| compound | space group | functional | result |
|---|---|---|---|
| NaAu2Sb2 | C2/m | r²SCAN+rVV10 | resistivity × MFP, worst axis 56.4 ×10⁻¹⁶ Ω m² |
| Nb3NiSi3 | C2/m | r2SCAN | resistivity × MFP, worst axis 26.7 ×10⁻¹⁶ Ω m² |
| GdIrBN | P4/nmm | r2SCAN | resistivity × MFP, worst axis 95.0 ×10⁻¹⁶ Ω m² |
| Fe2Rh4ZnGa | P4/mmm | r2SCAN | resistivity × MFP, worst axis 27.5 ×10⁻¹⁶ Ω m²; charge-current spin polarization Pj 90 % |
| PrPdSn | P-62m | r2SCAN | resistivity × MFP, worst axis 48.3 ×10⁻¹⁶ Ω m² |
| MgPt3Zn2 | P4/mmm | r2SCAN | resistivity × MFP, worst axis 13.1 ×10⁻¹⁶ Ω m² |
| Ba2Ge3Si | Fmmm | r2SCAN | resistivity × MFP, worst axis 54.2 ×10⁻¹⁶ Ω m² |
| ZrNb2C3 | Immm | r2SCAN | resistivity × MFP, worst axis 12.3 ×10⁻¹⁶ Ω m² |